* tetragonal Mg3Pd2In (P4/mmm): r2SCAN meta-GGA (remark: metallic, and in good metals electrons carry most of the heat) electronic contribution to the thermal conductivity at 300 K (Wiedemann–Franz law) 110 W m⁻¹ K⁻¹, Pugh ratio (K/G) 2.80, longitudinal acoustic velocity 4.16 km s⁻¹, transverse speed of sound 2.05 km s⁻¹, average sound velocity 2.30 km s⁻¹, Debye temperature 261 K, κ_ph,min 0.67 W m⁻¹ K⁻¹
* hexagonal Y3CoAl3Sn2 (P-62m): r2SCAN meta-GGA (remark: metallic, and in good metals electrons carry most of the heat) electronic contribution to the thermal conductivity at 300 K (Wiedemann–Franz law) 23 W m⁻¹ K⁻¹, Pugh ratio (K/G) 1.32, longitudinal acoustic velocity 5.35 km s⁻¹, transverse speed of sound 3.28 km s⁻¹, average sound velocity 3.63 km s⁻¹, Debye temperature 389 K, κ_ph,min 0.86 W m⁻¹ K⁻¹
* tetragonal Dy2Au2In (P4/mbm): r2SCAN meta-GGA (remark: metallic, and in good metals electrons carry most of the heat) electronic contribution to the thermal conductivity at 300 K (Wiedemann–Franz law) 15 W m⁻¹ K⁻¹, Pugh ratio (K/G) 2.62, longitudinal acoustic velocity 3.40 km s⁻¹, transverse speed of sound 1.71 km s⁻¹, average sound velocity 1.92 km s⁻¹, Debye temperature 201 K, κ_ph,min 0.47 W m⁻¹ K⁻¹
* HfFe4Al8 (I4/mmm): r2SCAN meta-GGA (remark: metallic, and in good metals electrons carry most of the heat) PBEsol Wiedemann-Franz electronic thermal conductivity κ_el at 300 K 37 W m⁻¹ K⁻¹, Pugh ratio (K/G) 1.38, longitudinal acoustic velocity 6.78 km s⁻¹, transverse speed of sound 4.12 km s⁻¹, average sound velocity 4.55 km s⁻¹, Debye temperature 563 K, κ_ph,min 1.4 W m⁻¹ K⁻¹
* MgRh6P4 (P-6m2): r2SCAN meta-GGA (remark: metallic, and in good metals electrons carry most of the heat) electronic contribution to the thermal conductivity at 300 K (Wiedemann–Franz law) 7.2 W m⁻¹ K⁻¹, Pugh ratio (K/G) 3.83, longitudinal acoustic velocity 5.96 km s⁻¹, transverse speed of sound 2.62 km s⁻¹, average sound velocity 2.96 km s⁻¹, Debye temperature 368 K, κ_ph,min 1.1 W m⁻¹ K⁻¹
* orthorhombic TiV3B4 (Pmm2): r2SCAN meta-GGA (remark: metallic, and in good metals electrons carry most of the heat) electronic contribution to the thermal conductivity at 300 K (Wiedemann–Franz law) 48 W m⁻¹ K⁻¹, Pugh ratio (K/G) 1.14, longitudinal acoustic velocity 10.3 km s⁻¹, transverse speed of sound 6.55 km s⁻¹, average sound velocity 7.20 km s⁻¹, Debye temperature 1018 K, κ_ph,min 2.9 W m⁻¹ K⁻¹
* Ta2NbC2 (C2/c): r2SCAN meta-GGA (remark: metallic, and in good metals electrons carry most of the heat) electronic contribution to the thermal conductivity at 300 K (Wiedemann–Franz law) 38 W m⁻¹ K⁻¹, Pugh ratio (K/G) 1.80, longitudinal acoustic velocity 6.02 km s⁻¹, transverse speed of sound 3.40 km s⁻¹, average sound velocity 3.78 km s⁻¹, Debye temperature 479 K, κ_ph,min 1.3 W m⁻¹ K⁻¹
* monoclinic La2ZnIn3 (Cm): r2SCAN meta-GGA (remark: metallic, and in good metals electrons carry most of the heat) PBEsol Wiedemann-Franz electronic thermal conductivity κ_el at 300 K 5.2 W m⁻¹ K⁻¹, Pugh ratio (K/G) 1.54, longitudinal acoustic velocity 3.93 km s⁻¹, transverse speed of sound 2.32 km s⁻¹, average sound velocity 2.57 km s⁻¹, Debye temperature 256 K, κ_ph,min 0.53 W m⁻¹ K⁻¹
* rhombohedral CaYSe2 (R-3m): r2SCAN+rVV10 (remark: metallic, and in good metals electrons carry most of the heat) r²SCAN Wiedemann-Franz electronic thermal conductivity κ_el at 300 K 26 W m⁻¹ K⁻¹, Pugh ratio (K/G) 1.57, longitudinal acoustic velocity 5.12 km s⁻¹, transverse speed of sound 3.00 km s⁻¹, average sound velocity 3.33 km s⁻¹, Debye temperature 341 K, κ_ph,min 0.73 W m⁻¹ K⁻¹
* LaIn2Ge2 (P-3m1): r2SCAN meta-GGA (remark: metallic, and in good metals electrons carry most of the heat) electronic contribution to the thermal conductivity at 300 K (Wiedemann–Franz law) 11 W m⁻¹ K⁻¹, Pugh ratio (K/G) 2.60, longitudinal acoustic velocity 3.71 km s⁻¹, transverse speed of sound 1.87 km s⁻¹, average sound velocity 2.10 km s⁻¹, Debye temperature 210 K, κ_ph,min 0.47 W m⁻¹ K⁻¹
* tetragonal YNi2Ge2 (I4/mmm): r2SCAN meta-GGA (remark: metallic, and in good metals electrons carry most of the heat) electronic contribution to the thermal conductivity at 300 K (Wiedemann–Franz law) 33 W m⁻¹ K⁻¹, Pugh ratio (K/G) 2.34, longitudinal acoustic velocity 5.27 km s⁻¹, transverse speed of sound 2.75 km s⁻¹, average sound velocity 3.07 km s⁻¹, Debye temperature 364 K, κ_ph,min 0.95 W m⁻¹ K⁻¹
* orthorhombic Mg2Ni2Sn (Immm): r2SCAN meta-GGA (remark: metallic, and in good metals electrons carry most of the heat) electronic contribution to the thermal conductivity at 300 K (Wiedemann–Franz law) 65 W m⁻¹ K⁻¹, Pugh ratio (K/G) 2.30, longitudinal acoustic velocity 4.98 km s⁻¹, transverse speed of sound 2.61 km s⁻¹, average sound velocity 2.92 km s⁻¹, Debye temperature 341 K, κ_ph,min 0.87 W m⁻¹ K⁻¹